Calculations on rhombohedral ordered In0.4Ga0.2Al0.4As (#160) with PET-OMat-S (machine-learned potential) yield a heat of formation of -0.33 eV per atom.
Calculations on trigonal Mg2CdZn3O6 (#156) with MACE-MPA-0 (machine-learned potential) yield a heat of formation of -1.83 eV per atom.
Calculations on monoclinic ordered Ga0.5Al0.5Sb (#8) with GGA-PBEsol (remark: doubtful: it includes the strain energy of another functional's geometry) yield a heat of formation of 0.04 eV per atom.
With GGA-PBEsol, we obtain for orthorhombic Pb3Se2Te (#71) (remark: doubtful: it includes the strain energy of another functional's geometry) a heat of formation of -0.45 eV per atom.
With r²SCAN, we obtain for monoclinic LaScNb2O8 (#8) (remark: doubtful: it includes the strain energy of another functional's geometry) a heat of formation of -3.23 eV per atom.
Measurements on LiAlO2 (γ, P41212) find a formation enthalpy of -1188.7 kJ/mol (298.15 K, solution calorimetry). Calculations on α-LiAlO2 with rSCAN (remark: doubtful: it includes the strain energy of another functional's geometry) yield a heat of formation of -3.04 eV per atom.
In experiments on ZrO2 (baddeleyite, P21/c), the formation enthalpy is -1100.6 kJ/mol. With MS2, we obtain for rutile-type ZrO2 (#136) (remark: doubtful: it includes the strain energy of another functional's geometry) a heat of formation of -3.59 eV per atom.
Experimentally, SrZrO3 (Pnma) has a formation enthalpy of -422.6 kcal/mol (298 K). With GGA-PBEsol, we obtain for tetragonal SrZrO3 a heat of formation of -3.38 eV per atom.
With PBE+D3(BJ), we obtain for AgAlCl4 (C2/m) a heat of formation of -1.21 eV per atom.
Calculations on tetragonal InGaTe5 (#82) with vdW-DF-C09 yield a heat of formation of -0.20 eV per atom.
Calculations on a nanosheet of monoclinic ordered In0.75Ga0.25Se0.75S0.25 (#6) (layer number N = 1) with r²SCAN+rVV10 yield a heat of formation of -0.62 eV per atom.
Experiment gives WN (phase not stated) a formation enthalpy of -24 kJ/mol. With GGA-PBE, we obtain for hexagonal WN (#186) a heat of formation of -0.08 eV per atom.
Calculations on Si3Ge5 (P-43m) with WC (remark: doubtful: it includes the strain energy of another functional's geometry) yield a heat of formation of 0.01 eV per atom.
With SCAN, we obtain for monoclinic GaAlO3 (#8) (remark: doubtful: it includes the strain energy of another functional's geometry) a heat of formation of -2.74 eV per atom.
With LDA, we obtain for BiVC2 (P3m1) (remark: doubtful: it includes the strain energy of another functional's geometry) a heat of formation of 0.91 eV per atom.
With LAK, we obtain for hexagonal SrTiTe3 (#194) (remark: doubtful: it includes the strain energy of another functional's geometry) a heat of formation of -0.92 eV per atom.